Simulation summary

Within r²SCAN on r²SCAN+rVV10 geometries, a C atom (in C6H17HfN2O; bonded to 3 H and N; 3.9 Å above the adsorbate-free surface's top heavy atom) of the adsorbed product of the step O-Hf(NEtMe)3* + H2O → O-Hf(NEtMe)2(OH)* + HNEtMe (earlier: Hf(NEtMe)4 binds at O-H and loses NEtMe as HNEtMe) on (101) surface of α-cristobalite SiO₂ with a single-silanol density of 4.9 nm⁻² (adsorbate coverage of 0.61 per nm²) (remark: the product may have lower forms) is found to have a Bader charge of C (ground state) of 0.38 e, a Bader charge of C (with the core hole, counting its charge) of -0.74 e and an adsorbate's gain of Bader electrons with the core hole (which overstates the charge transfer) of 0.09. Within r²SCAN+rVV10, Si2H6 adsorbed on amorphous InGaZnO4 with 6.9 OH per nm² (coverage 0.86 per nm², intact) (remark: one small patch, and a learned potential made the glass; the surface is metastable, as it has a lower form; at best metastable, as a reacted form is lower in r2SCAN+rVV10) is found to have a deformation energy of the surface of 0.01 eV, a deformation energy of the adsorbate of 0.03 eV, an interaction energy of the deformed adsorbate and surface of -0.58 eV and a nonlocal dispersion term of the adsorption energy of -0.27 eV. An ordered monolayer of the amine C12H27N (R-NH2 → RNH2*, R = dodecyl) on pristine (0001) facet of Ru (areal density 5.29 nm⁻², 1-molecule supercell) was studied in optB88-vdW on rev-vdW-DF2 geometries (remark: not checked against measurements; noisy by about 0.05 eV), where its work function of the uncoated surface equals 5.31 eV. Within PBEsol ΔSCF on r²SCAN+rVV10 geometries, an S atom (bonded to H and C, and to Hf of the surface; donating an H bond to O) of intact adsorbed BuSH on hydroxylated monoclinic HfO₂(-111) surface (2.3 terminal OH/nm², 2.3 bridging OH/nm²) (adsorbate coverage of 0.76 per nm²) (remark: not checked against measurements) is found to have a core-level S 2p3/2 binding-energy shift (relative to S bonded to H and C in gaseous BuSH) of -0.87 eV. Within harmonic transition-state theory on RPBE//rev-vdW-DF2, the bond scission of adsorbed CH₂C(O)CHC(CH)O that gives CH₂C(O)CHC(C)O* and H* on molybdenum (321) is found to have a log10 of the forward rate constant in s⁻¹ (200 °C) of 10.7, a log10 of the forward rate constant in s⁻¹ (300 °C) of 11.2, a log10 of the forward rate constant in s⁻¹ (400 °C) of 11.5 and a log10 of the backward rate constant in s⁻¹ (300 °C, per site at unit coverages) of 4.6.